Crystal; Symmetry; Case; Method; Remark; Result; experiment
Tb2Ni2Al; Cmmm, no. 65; -; r2SCAN; -; formation energy -0.49 eV/atom; -
Co4Ni3; R-3m, no. 166; -; r2SCAN; -; mean energy of a set of vacancies 1.73 eV; -
Sr2Sc2O5; C2/m, no. 12; -; r2SCAN; -; "shear modulus 46 GPa; Young's modulus 117 GPa"; -
Ag2PdPt3S8; P2/m; -; r²SCAN+rVV10; -; formation energy -0.39 eV/atom; -
BaTe3; P-421m, no. 113; -; HSE06; -; "calculated least direct gap 1.60 eV; calculated band gap with spin-orbit coupling 1.40 eV"; -
Li4Mn3Ti5O16; Pm, no. 6; -; r²SCAN+U; -; formation energy -2.79 eV/atom; -
BiAl7V24O72; P-1, no. 2; -; r2SCAN; -; "density 2.98 g/cm³; energy above competing phases 11 meV/atom; cohesive energy 5.91 eV/atom"; -
Mg8Zr(110) surface; I4/mmm, no. 139; -; RPBE; on (110), nearest to Mg; "barrier to splitting gaseous H2 in RPBE 0.827 eV; transition-state energy for splitting H2 in RPBE 0.83 eV"; -
Bi10Te3; R-3m, no. 166; -; r²SCAN+rVV10; -; "shear modulus 18 GPa; Young's modulus 46 GPa"; -
Bi2SiO5; Cmc21; neutral Bi vacancy, Bi-rich; r2SCAN; -; formation energy 6.17 eV; -
Fe2Ni3; I4/mmm, no. 139; -; r²SCAN+rVV10; -; "density 8.76 g/cm³; energy above competing phases 31 meV/atom; cohesive energy 5.00 eV/atom; states at Fermi level 0.61 per eV per atom"; -
TiFe15P64; C2, no. 5; -; r2SCAN; -; "largest atomic moment 0.76 μB; magnetisation 0.00 T; lead of parallel spins over the best other order -2 meV per magnetic atom"; -
Hf5Hg3; I4/mcm; (001) surface; r2SCAN; -; surface energy 1.57 J/m2; -
LiSrAlF6; P-31c, no. 163; -; HSE06; -; calculated band gap 9.75 eV; optical gap = 10.4 eV (optical absorption edge)
Mg3Al2Se6; R3, no. 146; neutral V_Mg defect; r²SCAN+rVV10; -; change of the net moment by a vacancy 0.00 μB; -
La3Ag4Sn4; Immm; -; r2SCAN; -; formation energy -0.65 eV/atom; -
V6AlSn; Pm-3, no. 200; without spin polarization; r2SCAN; -; formation energy -0.12 eV/atom; -
Ba16CdMn7I48; P-1; -; r²SCAN+U+rVV10; -; bulk modulus 21 GPa; -
V2AlB6; P6/mmm; -; r2SCAN; -; volume 8.0 Å³/atom; -
Ni15PdAl4; P4/mmm, no. 123; -; r2SCAN; -; bulk modulus 202 GPa; -
Co8Al16B; R-3m, no. 166; without spin polarization; r2SCAN; -; calculated band gap 0.00 eV; -
Y2Pd4Zn3; Cmce, no. 64; -; r2SCAN; -; net magnetic moment 0.00 μB/atom; -
BaCu2SnS4; P3121, no. 152; -; a calculation of effective masses (r²SCAN on HSE06's structure, without spin-orbit coupling); -; "distance from the electrons' edge to the other spin's 0.00 eV; electrons' distance to the next band at their edge 0.96 eV; holes' least distance to the next band, among the states near their edge 0.00 eV; hole mass in the lightest direction 0.89 mₑ; hole mass in the heaviest direction 5.93 mₑ; distance from the holes' edge to the other spin's 0.00 eV"; -
Ti3IrO(001) surface; Cmcm, no. 63; -; r2SCAN; -; surface energy 2.08 J/m2; -
LiNbO3-type ZnGeO3; R3c; -; r2SCAN; -; net magnetic moment 0.00 μB/atom; -
Rb7Na4LiCe4F24; P1; -; r²SCAN+U; the magnetic order is undecided; "largest atomic moment 0.93 μB; magnetisation 0.06 T; lead of parallel spins over the best other order 0.0 meV per magnetic atom"; -
CsSmGeS4; P212121, no. 19; -; r2SCAN; 4f moments left out; net magnetic moment 0.00 μB/atom; -
Ir4CuB3; Pmmm, no. 47; -; r2SCAN; -; bulk modulus 282 GPa; -
Cu3Mo2O8(OH)2(001) surface; P-1, no. 2; -; r²SCAN+U; -; surface energy 0.40 J/m2; -
Tl3LaO6; Ia-3, no. 206; -; r2SCAN; -; "density 8.89 g/cm³; energy above competing phases 80 meV/atom; cohesive energy 4.17 eV/atom"; -
GaTiTaO6; P42nm, no. 102; -; the study of doping limits (r²SCAN, against HSE06's band edges); -; "n-type doping limit below the conduction-band bottom 0.30 eV; p-type doping limit above the valence-band top 2.05 eV"; -
Y3Cu11(100) surface; Immm, no. 71; -; r2SCAN; -; adsorption energy of whole CH4 in r2SCAN -0.24 eV; -